We ran DFT-r2SCAN on an O atom (neighbours Zn at 1.92 Å (which has 4 O), In at 2.09 Å (5 O), In at 2.13 Å (5 O); 2.6 Å from the defect) at an O vacancy (charge +1; the missing O was bonded to 2 In, 1 Ga and 1 Zn; nearest metals In at 1.8 Å, In at 2.1 Å, Ga at 2.1 Å, Zn at 2.7 Å and In at 3.1 Å) in amorphous InGaZnO₄ (remark: a learned potential made the glass) and found that its s contribution to the local spin moment in the PAW sphere is 0.009 electrons and its np↑ − np↓ within the atomic PAW sphere is 0.048 electrons.